Cu4PdTb in No. 216 / r²SCAN with the coupling to phonons / electronic heat capacity coefficient calculated with r2SCAN, after any correction for spin-orbit interaction: 13.15 mJ/(mol K²)
Ti6C5 in No. 12 / r²SCAN with the coupling to phonons / electronic heat capacity coefficient calculated with r2SCAN, after any correction for spin-orbit interaction: 8.68 mJ/(mol K²)
In6La5Sr in No. 71 / r²SCAN with the coupling to phonons / electronic heat capacity coefficient calculated with r2SCAN, after any correction for spin-orbit interaction: 22.67 mJ/(mol K²)
AuSbAs in No. 198 / Eliashberg theory (on r²SCAN's linear response, with PBEsol's spin-orbit correction) / electronic heat capacity coefficient calculated with r2SCAN, after any correction for spin-orbit interaction: 4.45 mJ/(mol K²) / superconducting transition temperature from anisotropic Eliashberg theory in r2SCAN, including any correction for spin-orbit coupling: 0.4 K / r2SCAN electron-phonon coupling constant λ including any spin-orbit correction: 0.44 / isotropic Eliashberg T_c (r2SCAN, SOC-corrected where applicable): 0.3 K / clean-limit London penetration depth (r2SCAN, with any spin-orbit correction): 53 nm / clean-limit coherence length (r2SCAN, with any SOC correction): 1753 nm
GaNi2Mg3 in No. 227 / r²SCAN with the coupling to phonons / electronic heat capacity coefficient calculated with r2SCAN, after any correction for spin-orbit interaction: 6.55 mJ/(mol K²)
Ag3SiS4 in No. 31, spin-orbit: if heavy / r²SCAN with the coupling to phonons / electronic heat capacity coefficient calculated with r2SCAN, after any correction for spin-orbit interaction: 25.50 mJ/(mol K²)
La2Al7 in P-3m1 / r²SCAN with the coupling to phonons / electronic heat capacity coefficient calculated with r2SCAN, after any correction for spin-orbit interaction: 11.53 mJ/(mol K²)
Ti7Ga2O6 in No. 12 / r²SCAN with the coupling to phonons / electronic heat capacity coefficient calculated with r2SCAN, after any correction for spin-orbit interaction: 15.63 mJ/(mol K²)